First-principles data

At the rev-vdW-DF2 level, Rb2AlF5 (space group P4/mmm) shows a volume per atom of 18 A^3/atom. According to r²SCAN, CuGaHg2S4 (space group I-42m, #121) has a density ρ of 6.24 g/cm3, a signed distance to the hull of all other phases (positive above) of 33 meV atom⁻¹ and an energy of cohesion of 2.88 eV/atom. At the r²SCAN level, the (100) surface of ScHf4N4 (space group I4/m) shows a surface energy γ of 2.0 J/m². At the r²SCAN level, BaMo2O6Sr (space group Fm-3m, #225) shows a shear modulus of elasticity of 93 GPa and a Young's modulus of 239 GPa. According to r²SCAN, the (201) surface plane of SbTl (space group C2/m, #12) has a WF of 3.9 eV. At the r²SCAN level, the (201) surface plane of NbSiZr (space group Pnma, #62) shows a surface energy γ of 2.5 J/m². At the r²SCAN level, Ruddlesden-Popper Ba2O4Ru shows a volume per atom of 15 A^3/atom. According to r²SCAN, Cu2S3SeSiZn (space group Cm, #8) has a κL along a at 300 K (BTE, r2SCAN) of 7.34 W/(m K), a r2SCAN lattice thermal conductivity κL in the b direction at 300 K from the phonon Boltzmann equation of 6.53 W/(m K), a κL,c(300 K) from DFT (r2SCAN) + phonon BTE of 6.67 W/(m K), a cutoff MFP giving half of the total lattice thermal conductivity at 300 K by the BTE with the r2SCAN meta-GGA of 159.3 nm, an isotopically pure average lattice thermal conductivity at 300 K (r2SCAN, BTE) of 6.90 W/(m K) and a relative weight of four-phonon processes in the scattering of heat-conducting phonons at 300 K (r2SCAN Boltzmann transport) of 12.4 %. At the r²SCAN level, the (20-23) surface plane of HfSc (space group P-6m2, #187) shows a surface energy γ of 1.7 J/m². According to r²SCAN, CuGa3Mg3 (space group C2/m, #12) has a total magnetic moment per atom of 0.0 μB/atom. At the r²SCAN level, CrLaSe3 (space group Pnma, #62) shows a bulk elastic modulus of 75 GPa. According to TASK, M'-LuO4Ta has a calculated band-gap energy of 5.3 eV. At the r²SCAN level, BaO4Y2 (space group Pnma, #62) shows a negative of the reaction energy with ice of 0.82 eV per molecule and a first-step mass uptake from ice of 4.8 %. At the r2SCAN+U level, Zn2Ti3O8 (space group P4332) shows a Γ_4ph/Γ_total of heat-carrying phonons at 300 K (r2SCAN+U, BTE) of 6.4 %. At the r²SCAN level, AsBi3O12W2 (space group P1, #1) shows a calculated band-gap energy of 2.6 eV. At the anisotropic Eliashberg theory in r2SCAN level, Al8BC5 (space group Cm) shows a Tc (anisotropic Eliashberg, r2SCAN) of 0.3 K. At the r²SCAN level, MoO6Sr4 (space group R-3c, #167) shows a density ρ of 5.42 g/cm3, a signed distance to the hull of all other phases (positive above) of 49 meV atom⁻¹ and an energy of cohesion of 5.49 eV/atom. At the AMSET without the carriers' screening of phonons (r2SCAN's bands fitted to HSE06's, with spin-orbit coupling) level, CdN2Si (space group Pna21, #33) shows a fraction of electron scattering due to polar phonons in the pure crystal at 900 K of 97 %, a best-to-worst-axis S²σ ratio at 900 K from AMSET, at the electron concentration that maximizes the best-axis S²σ of 1.4, an n-type PF_max at 900 K (AMSET, best axis) of 4.5 μW/(cm K²), an electrical conductivity at an electron concentration of 10¹⁹ cm⁻³ and 900 K (AMSET) of 30 S/cm and an AMSET-calculated mobility at 900 K for an electron concentration of 10¹⁹ cm⁻³ of 19 cm² V⁻¹ s⁻¹. According to a model fitted to full electron-phonon transport (PBEsol, on bands fitted to HSE06's, with spin-orbit coupling), AgAlTe2 (space group I-42d, #122) has an optimal orientation-averaged p-type S²σ from a model fitted to full e-ph matrix elements of 10 μW/(cm K²) and a maximum n-type power factor (direction-averaged, from a model fitted to full matrix elements) of 10 μW/(cm K²). According to HSE06, wurtzite CdS (carriers: electrons) has a smallest HSE06-calculated vertical energy difference between the electron band and the next band near the CB edge of 1.56 eV and a minimum vertical separation between the two lowest conduction bands near the CBM (HSE06, up to 5 eV) of 1.56 eV. According to r²SCAN, Hf3InN2 (space group P63/mmc, #194) has a smallest principal plasma frequency of 2.78 eV, a largest principal plasma frequency of 3.05 eV, a plasma energy along the a direction of 3.05 eV, a plasma frequency along the b axis of 3.05 eV, a plasma frequency along the c axis of 2.78 eV and an rms electron velocity at the Fermi level of 3.61 10⁵ m/s. At the r²SCAN level, the (101) surface plane of HoPt (space group Pnma, #62) shows a surface energy γ of 1.4 J/m². At the a learned potential, quasi-harmonic to first order, on a structure that the potential relaxed and DFT didn't level, CaNNi (space group P42/mmc, #131) shows a coefficient of linear thermal expansion parallel to c at 300 K (machine learning force field) of 14.1 ×10⁻⁶ K⁻¹. At the r2SCAN+U level, NiMn2V3(AsO4)6 (space group R3) shows a total magnetic moment per atom of 0.1 μB/atom. According to Meep, on r2SCAN, Ag6CdGa (space group P4/mmm, #123) has a contrast for dense lines and spaces on the mask of 95.8 % and a two-pitch best-focus delta of the mask of 12.8 nm. At the r2SCAN+rVV10 level, Ba3In4O9 (space group R32, #155) shows a shear modulus of elasticity of 50 GPa and a Young's modulus of 131 GPa. According to r2SCAN+rVV10, AuGe (space group P63/mmc, #194) (spin-unpolarized) has a density ρ of 11.58 g/cm3, an energy of cohesion of 3.81 eV/atom and a DOS at the Fermi level of 0.321 per eV per atom. According to MPB, on r2SCAN with the gap of HSE06, Ca3O12Sn4Sr (space group Pm, #6) has a lower wavelength bound of a waveguide's anomalous-dispersion regime of 639 nm. At the r2SCAN+D4 level, 1T-Se2Zr shows a bulk elastic modulus of 30 GPa. At the r2SCAN with independent particles and r2SCAN's gap, at 589 nm level, Pb2(BO3)Br (space group P321) (gap: own, wavelength: 589, thickness: 500) shows a refractive index at 589 nm (for photon energies below the direct gap) of 2.15 and a birefringence at 589 nm (if below the direct band gap) of 0.029. According to PBEsol, with HSE06's band energies, Cs2GeHgTe4 (space group I-42m, #121) has an electron mobility weighted by the density-of-states effective mass to the power 3/2 of 19 cm² V⁻¹ s⁻¹ and an electron mobility along [001] (tetragonal) or [0001] (trigonal or hexagonal) of 92 cm² V⁻¹ s⁻¹. At the HSE06 level, BGeNaO4 (space group I-4, #82) shows a κph at 300 K along the most thermally conductive direction, from the BTE at the HSE06 level of 10.34 W/(m K).